With rev-vdW-DF2, we obtain for the reaction Cu(dmap)* → Cu* + dmap* on Al/Cu-terminated η2-CuAl(001) (axes b < c < a) (dmap: 1-dimethylamino-2-propoxide) (remark: the surface itself rearranges; DFT didn't follow the whole path) a transition-state Cu–N bond length for the bond being broken of 2.79 Å, a modulus of the imaginary harmonic frequency of the transition structure on a rigid slab of 43 cm-1, a q_ads(TS), net Bader charge of -1.65 e and a ZPVE correction to the forward barrier height of -0.03 eV.